Computed values

[r²SCAN] Ga dangling bond with three N back-bonds and added CH3 near the Si3N4 interface on the polar faces of GaN, 0.6 Å into the GaN from interface 1, the Ga face, (0001), of GaN against Si3N4 (remark: one site in one model; its depth differs with its charge; this method missed its lab check): C-H bond distance, charge state 0 = 1.082 Å, harmonic C-H stretching-mode wavenumber (q = 0) = 3150 1/cm, C-H stretching-mode wavenumber including anharmonicity, charge state 0 = 3027 1/cm, harmonic vibrational frequency of the C-D stretch, charge 0 = 2313 1/cm, C-D local vibrational mode (LVM) frequency with anharmonic correction, charge state 0 = 2246 1/cm
[r²SCAN] C_Si associated with H near the interface of SiO2 on 4H-SiC(11-20), 6.8 Å into the 4H-SiC from interface 1 (remark: one site in one model; this method missed its lab check): C-H bond distance, charge state 0 = 1.096 Å, harmonic C-H stretching-mode wavenumber (q = 0) = 2834 1/cm, C-H stretching-mode wavenumber including anharmonicity, charge state 0 = 2551 1/cm, harmonic vibrational frequency of the C-D stretch, charge 0 = 2081 1/cm, C-D local vibrational mode (LVM) frequency with anharmonic correction, charge state 0 = 1932 1/cm